β-Sr2SiO4 in P21/c was studied in G0W0 from r2SCAN (with r2SCAN's spin-orbit coupling added), where its theoretical excess of the least direct gap over the band gap by G0W0 with spin-orbit coupling equals 0.03 eV.
a (001)-oriented Tc2ThSi2 surface in I4/mmm, No. 139 was studied in r²SCAN, where its surface energy equals 1.53 J/m².
Within r2SCAN0, phoenicochroite (CrPb2O5) is found to have a static dielectric constant of 25.2.
Ge5Te6 in R-3m, No. 166 (temperature: 300, grain: 20) was studied in Boltzmann equation in PET-MAD, on a structure that the potential relaxed and DFT didn't (remark: without scattering by electrons; metallic, and in good metals electrons carry most of the heat; the lattice part leaves out scattering by electrons, so may be too high), where its mean lattice thermal conductivity at 300 K by the Boltzmann equation in a learned potential equals 2.08 W/(m K), its lattice thermal conductivity in its best direction at 300 K by the Boltzmann equation in a learned potential equals 2.86 W/(m K), its mean lattice thermal conductivity with one isotope of each element at 300 K by the Boltzmann equation in a learned potential equals 2.12 W/(m K) and its mean lattice thermal conductivity in grains of 20 nm at 300 K by the Boltzmann equation in a learned potential equals 1.29 W/(m K).
Within Boltzmann equation in the hybrid HSE06, GaInMgTe4 in I-4, No. 82 (temperature: 300) is found to have a mean lattice thermal conductivity at 300 K by the Boltzmann equation in HSE06 of 4.79 W/(m K), a lattice thermal conductivity in its worst direction at 300 K by the Boltzmann equation in HSE06 of 3.16 W/(m K), a ratio of the best direction's lattice thermal conductivity to the worst's at 300 K by the Boltzmann equation in HSE06 of 1.77, a mean width of the phonons, as a share of their frequency, at 300 K by the Boltzmann equation in HSE06 of 0.90 % and a share of the lattice thermal conductivity that is tunnelling between modes at 300 K by the Boltzmann equation in HSE06 of 1.00 %.
GaCu2BS4 in I-4, No. 82 was studied in r²SCAN, where its theoretical least direct gap equals 2.17 eV.
Within DD-RSH-CAM with spin-orbit coupling, Mg2ZrO4 in C2/m is found to have a theoretical band gap of 7.46 eV.
Within r2SCANh, NbNaO2 in P63/mmc, No. 194 is found to have a formation energy of -2.48 eV per atom.
Within r²SCAN, NiMn2 in Pnma, No. 62 is found to have a formation energy of -0.15 eV per atom.
CuBaTeF in P4/nmm, No. 129 was studied in r²SCAN, where its volume equals 23.0 Å³ per atom.
Mg2V4O9 in Cc was studied in r2SCAN+U, where its volume equals 10.0 Å³ per atom.
Within DD-r2SCANH with spin-orbit coupling, Sr2SiS4 in P21, No. 4 is found to have an excess of the least direct gap over the band gap by DD-r2SCANH of 0.16 eV.
Sn2Ir2Sr in P4/nmm, No. 129 was studied in DFT-LDA, where its theoretical band gap equals 0.00 eV.
Within r²SCAN, GaPt3B in Cmcm, No. 63 is found to have a net magnetic moment of 0.00 μB per atom.
Ta2Ti3B6 in Cmmm, No. 65 was studied in the Boltzmann equation for a metal (on r2SCAN's electron-phonon coupling, with PBEsol's spin-orbit correction), where its mean free path of electrons at 300 K in r2SCAN, with any correction for spin-orbit coupling equals 12.6 nm, its phonon-limited resistivity at 300 K in r2SCAN, with any correction for spin-orbit coupling equals 12.99 μΩ cm, its resistivity at 300 K of a square wire 8 nm wide in r2SCAN, with any correction for spin-orbit coupling equals 16.6 μΩ cm, its Drude lifetime of the electrons at 300 K in r2SCAN, with any correction for spin-orbit coupling equals 20.7 fs, its ratio of the highest to the lowest resistivity by direction in r2SCAN, with any correction for spin-orbit coupling equals 2.88 and its phonon-limited resistivity at 300 K along the best direction in r2SCAN, with any correction for spin-orbit coupling equals 7.94 μΩ cm.
Within HSE, Sr2SiO3Cl2 in I4/m, No. 87 is found to have a theoretical least direct gap of 6.69 eV.
Mg2Ge2As3P in C2 was studied in r²SCAN, where its lattice thermal conductivity in its best direction at 300 K by the Boltzmann equation in r2SCAN equals 15.38 W/(m K).
In experiments on InGaP2 (R3m), the band gap is 1.8 eV (spontaneously ordered sample, approximate value). Within HSEsol, CuPt-ordered InGaP2 in R3m is found to have a theoretical band gap of 1.53 eV.
Co2LaGe2 in I4/mmm, No. 139 was studied in r²SCAN, where its largest atomic moment equals 1.16 μB, its magnetisation equals 0.00 T, its size of the spin polarisation at Fermi level equals 0.00 % and its lead of parallel spins over the best other order equals -26 meV per magnetic atom.
GaNaGe2O6 pyroxene was studied in Boltzmann equation in r2SCAN, where its share of the lattice thermal conductivity that is tunnelling between modes at 300 K by the Boltzmann equation in r2SCAN equals 15.23 %, its ratio of the best direction's lattice thermal conductivity to the worst's at 300 K by the Boltzmann equation in r2SCAN equals 1.56, its lattice thermal conductivity in its worst direction at 300 K by the Boltzmann equation in r2SCAN equals 3.00 W/(m K), its mean width of the phonons, as a share of their frequency, at 300 K by the Boltzmann equation in r2SCAN equals 2.96 % and its mean lattice thermal conductivity in r2SCAN at 300 K equals 3.67 W/(m K).
In experiments on Co (β, fcc, Fm-3m), the formation enthalpy is 0.11 kcal/mol (298 K, relative to α hexagonal Co). hcp Co in P63/mmc was studied in r²SCAN, where its formation energy equals 0.03 eV per atom.
Within r²SCAN, Sc3S in Cmcm is found to have a formation energy of -0.99 eV per atom.
Au3K2RbP2 in R-3m, No. 166 was studied in HSE, where its theoretical band gap equals 1.66 eV.
Cu2CaBaO4 in P4/mmm, No. 123 was studied in r2SCAN+U, where its theoretical least direct gap equals 1.24 eV and its theoretical band gap with spin-orbit coupling equals 0.66 eV.